According to r²SCAN, an In atom (bonded to 5 O; 2.82 Å from the defect) at interstitial H (charge +1; as a hydroxyl; nearest metals Zn at 2.5 Å, Ga at 2.6 Å, Zn at 2.6 Å, In at 2.6 Å and In at 2.8 Å) in amorphous InGaZnO4 of low density (4.75 g/cm³) (remark: such values missed their lab check, which had only other elements; a learned potential made the glass) has a quadrupole coupling C_Q of ¹¹⁵In of 103 MHz and a field-gradient asymmetry η of 0.80.